MS-B86bl run on In₂AlGa₃Te₅Se [Cm] finished: hole mass (harmonic mean over directions) = 0.425 m_e
r2SCAN run on ZrNbCAs [P3̄m1], (112̄0) facet, 6.7 Å film (remark: doubtful: the differences between the cells may be largely numerical noise or rounding) finished: work function = 3.96 eV
HSE06 run on A15 V₃Au [Pm3̄n], Cd_V, 1 in 24 finished: substitution energy = 1.08 eV
r²SCAN+rVV10+SOC run on CaRh₃Sn₂ [P6mm], Sr_Ca, 1 in 6 finished: density of states within about 0.4 eV of the Fermi level = 0.484 states/eV per atom
HSE06 run on Ti4MnIr, (110) film, about 8 Å thick, with Pt for the outermost Ir finished: work function = 4.26 eV
PBEsol run on HfNb₂MoC₄ [C2/m], (010) facet, 6.3 Å film finished: density of states within about 0.2 eV of the Fermi level = 0.432 states/eV per atom
HSE06 run on hexagonal close-packed Ag, Mn_Ag, 1 in 36 finished: density of states within about 0.4 eV of the Fermi level = 0.228 states/eV per atom, spin polarisation near the Fermi level = -0.94 %, largest spin moment on one atom = 4.653 μB
r2SCAN run on GeCu₂O₄ [C2/c], Pb_Ge, 1 in 4 finished: calculated widest gap near the Fermi level = 0.505 eV, calculated gap between filled and empty levels = 0.505 eV
r2SCAN run on Ba₂Pt₆SiAs [R3̄m], (112̄0) facet, 13.4 Å film finished: mean distance to the nearest neighbour = 2.575 Å, distance between the film's outermost nuclei = 12.40 Å, shortest distance between two atoms = 2.402 Å
MACE-MPA-0 (machine-learned potential) run on Ni₂AgCuIn₂ [P3m1] finished: formation energy = 0.02 eV/atom
HISS run on ordered NbW₀.₈Mo₀.₂ [P4/mmm], (101) facet, 12.6 Å film finished: density of states within about 0.2 eV of the Fermi level = 0.589 states/eV per atom
HSE06 run on MnAl₃ [P4₂/mnm], (100) facet, 9.3 Å film finished: magnetic moment = 0.70 μB/atom